Computed values

Task: estimate the an independent-particle absorption spectrum (r²SCAN, shifted to HSE06's gap) result for GaY3O6 (Cmc21).
Answer: calculated height of the onset of absorption above the band gap 0.25 eV, birefringence at 589 nm 0.035 and refractive index at 589 nm 1.94

Q: What does an independent-particle absorption spectrum (r²SCAN, shifted to HSE06's gap) give for TaLi8O6 (P-1)?
A: The calculated height of the onset of absorption above the band gap is 0.27 eV, the birefringence at 589 nm is 0.194 and the refractive index at 589 nm is 2.00.

Task: estimate the an independent-particle absorption spectrum (r²SCAN, shifted to HSE06's gap) result for Ga3CuP2Se2 (P-4m2).
Answer: calculated height of the onset of absorption above the band gap 0.09 eV, birefringence at 589 nm 0.150 and refractive index at 589 nm 3.25

Q: What does an independent-particle absorption spectrum (r²SCAN, shifted to HSE06's gap) give for ZrCu2Sr2Se5 (C2/m) (gap: HSE06, wavelength: 589, thickness: 500)?
A: The calculated height of the onset of absorption above the band gap is 0.24 eV, the refractive index at 589 nm is 3.76 and the birefringence at 589 nm is 1.585.

Q: What does an independent-particle absorption spectrum (r²SCAN, shifted to HSE06's gap) give for Cd3Te2S (Cc)?
A: The calculated height of the onset of absorption above the band gap is 0.09 eV, the birefringence at 589 nm is 0.041 and the refractive index at 589 nm is 2.85.

Q: What does r²SCAN give for Ta4Li2O11 (R-3c) (gap: own, wavelength: 589, thickness: 500)?
A: The calculated height of the onset of absorption above the band gap is 0.22 eV, the calculated Kane energy of the transition across the least direct gap is 0.18 eV, the refractive index at 589 nm is 2.15 and the birefringence at 589 nm is 0.077.

Task: estimate the an independent-particle absorption spectrum (r²SCAN, shifted to HSE06's gap) result for Ga4Ba3O9 (P-1) (gap: HSE06, wavelength: 589, thickness: 500).
Answer: calculated height of the onset of absorption above the band gap 0.25 eV, refractive index at 589 nm 1.79 and birefringence at 589 nm 0.024

Task: estimate the an independent-particle absorption spectrum (r²SCAN, shifted to HSE06's gap) result for Ga2MgGeN4 (I-42m) (gap: HSE06, wavelength: 532, thickness: 500).
Answer: calculated height of the onset of absorption above the band gap 0.05 eV, refractive index at 532 nm 2.26 and birefringence at 532 nm 0.021

Q: What does an independent-particle absorption spectrum (r²SCAN, shifted to HSE06's gap) give for AlSc3O6 (R-3)?
A: The calculated height of the onset of absorption above the band gap is 0.13 eV.

Q: What does an independent-particle absorption spectrum (r²SCAN, shifted to HSE06's gap) give for sodium antimony disulfide (C2/m)?
A: The calculated height of the onset of absorption above the band gap is 0.00 eV and the birefringence at 589 nm is 1.414.

Q: What does an independent-particle absorption spectrum (r²SCAN, shifted to HSE06's gap) give for zinc azide (C2)?
A: The calculated height of the onset of absorption above the band gap is 0.26 eV, the birefringence at 589 nm is 0.700 and the refractive index at 589 nm is 1.90.

Task: estimate the an independent-particle absorption spectrum (r²SCAN, shifted to HSE06's gap) result for BiMg2O6As (Cmcm).
Answer: calculated height of the onset of absorption above the band gap 0.14 eV, birefringence at 589 nm 0.080 and refractive index at 589 nm 1.89